| Formula | Symmetry | System | Functional | net spin magnetic moment per cell [μB] | Largest single-site spin moment (m_max) [μB] |
|---|---|---|---|---|---|
| antimony selenide iodide (SbSeI) | Pnma | point defect Te_{I}, 12.5% Te-doped | PBE+D3(BJ) | 1 | 0.310 |